{"formula": "TaPd6Zn", "sg": "P4/mmm", "case": "under an applied pressure of 3 GPa", "xc": "GGA-PBEsol", "density of states within about 0.2 eV of the Fermi level [states/eV per atom]": 0.422}
{"formula": "Mg5Zr3", "sg": "I4/mmm", "case": "-4.5% biaxial strain in the (001) plane", "xc": "MS-PBEl", "density of states within about 0.2 eV of the Fermi level [states/eV per atom]": 0.875, "energy relative to the unstrained cell [meV/atom]": 19.82, "mean in-plane stress, positive in tension [GPa]": -3.930}
{"formula": "RhNi4", "sg": "I4/mmm", "case": "(001)-plane biaxial strain: -2%", "xc": "r2SCAN meta-GGA", "density of states within about 0.2 eV of the Fermi level [states/eV per atom]": 1.090, "spin polarisation near the Fermi level [%]": -68.48, "largest spin moment on one atom [μB]": 0.871, "orbital moment of the most magnetic element [μB]": 0.055, "energy relative to the unstrained cell [meV/atom]": 8.954, "mean in-plane stress, positive in tension [GPa]": -6.710}
{"formula": "Sr2Ti2As2OF2", "sg": "I4/mmm", "case": "constrained to the Sr2Ti2Sb2OF2 lattice", "xc": "r2SCAN+rVV10", "density of states within about 0.2 eV of the Fermi level [states/eV per atom]": 0.391}
{"formula": "CrHf2NbN4", "sg": "I-4m2", "case": "constrained to the CrTi2NbN4 lattice", "xc": "r2SCAN meta-GGA", "density of states within about 0.2 eV of the Fermi level [states/eV per atom]": 0.299, "spin polarisation near the Fermi level [%]": 15.69, "largest spin moment on one atom [μB]": 2.874}
{"formula": "HfZrTiRuN4", "sg": "P2/m", "case": "(001)-plane biaxial strain: +3%", "xc": "DFT-LDA", "density of states within about 0.2 eV of the Fermi level [states/eV per atom]": 0.747}
{"formula": "SnAl2GeP4", "sg": "Fmm2", "xc": "r2SCAN meta-GGA", "density of states within about 0.2 eV of the Fermi level [states/eV per atom]": 0.136}
{"formula": "Ca6Cd2N", "sg": "Fm-3m", "xc": "AM05", "remark": "doubtful", "density of states within about 0.2 eV of the Fermi level [states/eV per atom]": 0.818}
{"formula": "Pd2AlPb3", "sg": "Fmm2", "xc": "optPBE-vdW", "density of states within about 0.2 eV of the Fermi level [states/eV per atom]": 0.415}
{"formula": "Hg4Ag5", "sg": "I4/mmm", "case": "constrained to the Au4Ag5 lattice", "xc": "r2SCAN meta-GGA", "density of states within about 0.2 eV of the Fermi level [states/eV per atom]": 0.255}
{"formula": "Co2GaGe", "sg": "Fm-3m", "case": "uniaxially strained by +1.5% along [111]", "xc": "DFT-LDA", "density of states within about 0.2 eV of the Fermi level [states/eV per atom]": 0.672, "mean Fermi velocity [10⁵ m/s]": 3.004, "spin polarisation near the Fermi level [%]": -1.68, "largest spin moment on one atom [μB]": 0.435}
{"formula": "Ir2SnPb7", "sg": "Cm", "xc": "DFT-LDA", "density of states within about 0.2 eV of the Fermi level [states/eV per atom]": 0.436}